Compound & Symmetry & Case & Method & Remark & Defect formation energy [eV] \\
\hline
K$_{2}$AuSb & Cmcm & neutral potassium self-interstitial (K$_{\mathrm{i}}$), 32-atom simulation cell, with respect to the elemental phases & PET-OMat-S (machine-learned potential) & - & 0.96 \\
Rh$_{3}$NiAl$_{6}$ & P3m1 & neutral nickel on the rhodium site (Ni$_{\mathrm{Rh}}$) (site 2 of 3), 30-atom simulation cell, with respect to the elemental phases & AM05 & doubtful: it includes the strain energy of another functional's geometry & 0.50 \\